Calculated properties

Crystal & Theory & Result \\
\hline
OsSi(100)/trigonal SiO$_{2}$(10$\bar{1}$1) junction, fit 4 & r2SCAN+rVV10 & shortest interfacial contact distance 1.68 Å \\
Ni(110)/SrY$_{2}$O$_{4}$(001) junction & r2SCAN+rVV10 & shortest interfacial contact distance 1.92 Å; dipole-induced potential shift at the interface 1.23 eV \\